| Compound | Space group | System | Functional | Result |
|---|---|---|---|---|
| SrHf(AsO4)2 | C2/m, no. 12 | - | r²SCAN | density 5.07 g/cm³; energy above competing phases 7 meV/atom; cohesive energy 5.45 eV/atom |
| KNbSe2 | P21/m, no. 11 | (10-1) surface plane | r2SCAN+rVV10 | surface energy 0.34 J/m² |
| MoNi3 | Pmmn, no. 59 | - | r²SCAN | density 9.79 g/cm³; energy above competing phases -15 meV/atom; cohesive energy 4.95 eV/atom; states at Fermi level 0.75 per eV per atom |
| Hf3NiPt2 | C2/c, no. 15 | - | r²SCAN | volume 17.8 Å³ per atom |
| α-NaAlO2 | - | - | DD-RSH-CAM | theoretical band gap 9.13 eV |
| CdZnO2 | Pna21 | ion: O, by: vacancy, directions: 3 | a learned potential (on structures that it relaxed and DFT didn't) | migration barrier for O by vacancies in all three directions, by a learned potential 1.12 eV |
| Cu2AuAl3O6 | P-3m1, no. 164 | - | r²SCAN | formation energy -2.22 eV per atom |
| Ta15SnGeC14 | P-3m1 | - | r²SCAN | volume 12.1 Å³ per atom |